r2SCAN meta-GGA predicts that YPt$_{2}$B$_{2}$C (yttrium platinum borocarbide) [I4/mmm] has an electrons per atom (filled shells, Y 4d) of 1.8, a band centre from the Fermi level (filled shells, Y 4d) of -3.77 eV, an electrons per atom (filled shells, Pt 5d) of 8.8, a band centre from the Fermi level (filled shells, Pt 5d) of -4.65 eV, an electrons per atom (filled shells, B 2p) of 2.5 and a band centre from the Fermi level (filled shells, B 2p) of -5.88 eV.
r2SCAN meta-GGA gives manganese nickel palladium nitride (MnNi$_{2}$PdN) [P4/mmm] an electrons per atom (filled shells, N 2p) of 4.4 and a band centre from the Fermi level (filled shells, N 2p) of -6.12 eV.
r2SCAN+rVV10 predicts that rubidium terbium neptunium sulfide (Rb$_{3}$Tb$_{3}$NpS$_{8}$) [R$\bar{3}$m] has an electrons per atom (filled shells, Rb 4p) of 6.0, a band centre from the valence band top (filled shells, Rb 4p) of -10.62 eV, an electrons per atom (filled shells, Tb 5d) of 1.8, an electrons per atom (filled shells, Np 6d) of 2.3, an electrons per atom (filled shells, Np 5f) of 3.9 and a band centre from the valence band top (filled shells, Np 5f) of -0.79 eV.
r2SCAN+rVV10 predicts that Rb$_{2}$PdIBr$_{3}$ [Amm2] has an electrons per atom (filled shells, Rb 4p) of 6.0, a band centre from the valence band top (filled shells, Rb 4p) of -9.80 eV, an electrons per atom (filled shells, Pd 4d) of 9.0, a band centre from the valence band top (filled shells, Pd 4d) of -1.63 eV, an electrons per atom (filled shells, I 5p) of 5.4 and a band centre from the valence band top (filled shells, I 5p) of -1.39 eV.
r2SCAN+U predicts that Rb$_{2}$UIBr$_{5}$ [Cm] has an electrons per atom (filled shells, Rb 4p) of 6.0, a band centre from the valence band top (filled shells, Rb 4p) of -10.12 eV, an electrons per atom (filled shells, U 6d) of 2.3, an electrons per atom (filled shells, U 5f) of 2.8, a band centre from the valence band top (filled shells, U 5f) of -0.71 eV and an electrons per atom (filled shells, I 5p) of 5.4.
r2SCAN meta-GGA gives Nb5VIr2 [P-4m2] an electrons per atom (filled shells, Nb 4d) of 4.2, a band centre from the Fermi level (filled shells, Nb 4d) of -2.51 eV, an electrons per atom (filled shells, V 3d) of 3.8, a band centre from the Fermi level (filled shells, V 3d) of -1.73 eV, an electrons per atom (filled shells, Ir 5d) of 7.8 and a band centre from the Fermi level (filled shells, Ir 5d) of -3.65 eV.
r2SCAN+rVV10 predicts that intermetallic CaBi [P6$_{3}$/mmc] has an electrons per atom (filled shells, Bi 6s) of 1.8, a band centre from the Fermi level (filled shells, Bi 6s) of -10.33 eV, an electrons per atom (filled shells, Bi 6p) of 4.4 and a band centre from the Fermi level (filled shells, Bi 6p) of -1.73 eV.
r2SCAN meta-GGA gives intermetallic LaYAuZn [F$\bar{4}$3m] an electrons per atom (filled shells, Au 5d) of 9.5, a band centre from the Fermi level (filled shells, Au 5d) of -4.92 eV, an electrons per atom (filled shells, Zn 3d) of 9.9 and a band centre from the Fermi level (filled shells, Zn 3d) of -7.34 eV.